- α-cristobalite SiO2(101) with 4.9 single silanols per nm², band of the antisymmetric C-H stretch of CH3 bonded to O (6 modes per cell) at the reacting site after the step O-H* + Hf(OMe)4 → O-Hf(OMe)3* + MeOH, 1.6 nm² cell: PBEsol (remark: not checked against measurements; the product may have lower forms; rough, from few k-points) IR intensity per cell summed over both in-plane directions 110 km/mol
- otherwise hydrogen-terminated Si(111) surface, band of the Si-Si stretch of SiH bonded to two Cl and Si (mixed with the motion of the slab's own bonds; symmetric Si-Cl stretch of Cl bonded to Si; one mode per cell) at the reacting site after the step SiH2Cl2(g) → SiHCl2* + H* (at two neighbouring top atoms (bare Si and bare Si)), A$_{cell}$ = 1.2 nm²: PBEsol (remark: not checked against measurements; the product may have lower forms; less sure, as it couples to atoms that were held; rough, from few k-points) IR intensity per cell summed over both in-plane directions 1.2 km/mol
- β-Si3N4(0001) with 6.0 NH2 and 6.0 NH per nm², band of the Mo-F stretch of F bonded to Mo (2 modes per cell) at the reacting site after the step N-MoF5* + N2H4 → N-MoF4(NHNH2)* + HF (earlier: MoF6 binds at N-H and loses F as HF; one surface proton had also moved), 1.5 nm² cell: PBEsol (remark: not checked against measurements; the product may have lower forms; less sure, as it couples to atoms that were held; rough, from few k-points) IR intensity per cell summed over both in-plane directions 240 km/mol